DFT results

Calculations on the reaction Si-O + HCl → Si-Cl + H-O of one molecule with one Si-O bond in amorphous SiOCN with 11% H (modelled as Si40O40N18C10H14) (at one 1.6 Å bond picked as typical, with the attacked Si bonded to 4 O, and the leaving O to 2 Si at an angle of 142° to the bond) with r²SCAN+rVV10 (remark: not checked against measurements; the glass is a bond-switching model) yield an energy of the molecule beside the bond before it reacts (relative to the free gas and the empty glass) of -0.21 eV.